Computed values

Compound	Symmetry	System	Functional	Remark	Result
β-Si3N4	P63/m	C on Si's site, charge -3, spin 1/2, about C1 symmetry, nucleus: N with 1 C at 1.45 Å and 2 Si at 1.74 Å, 1.45 Å from the atom with the most spin	HSE06 hybrid DFT	this charge is never the stable one	isotropic hyperfine parameter A_iso of ¹⁴N -2.57 MHz; ¹⁴N anisotropic hyperfine constant b (A∥ = a + 2b) 3.79 MHz; CQ(¹⁴N) -3.07 MHz; asymmetry of the EFG tensor 0.72; atomic spin population (Voronoi partitioning) 0.075 electrons; net s-electron spin within the atom's projector augmented-wave sphere -0.001 electrons
Si2N2O	Cmc21	vacancy of O, charge -1, spin 1/2, about C1 symmetry, nucleus: N with 3 Si at 1.72 to 1.79 Å, 1.79 Å from the atom with the most spin	r2SCAN on HSE06 geometries	in a test radical the isotropic part was over 25% off the all-electron value	isotropic hyperfine parameter A_iso of ¹⁴N 19.9 MHz; ¹⁴N anisotropic hyperfine constant b (A∥ = a + 2b) 0.71 MHz